Simulation summary

- Mo2N (I41/amd), self-supporting film (orientation (100), thickness 0.64 nm), 3 atomic layers: RPBE on rescaled r2SCAN geometries (remark: this method missed its lab check on elements' work functions) work function 3.81 eV
- gas-phase ion-pair dissociation e⁻ + CBr3 → CBr2⁺ + Br⁻ + e⁻: r2SCAN-D4//ωB97X-D3(BJ) (remark: not checked against measurements) minimum energy thermochemically required for the reaction at 0 K 7.72 eV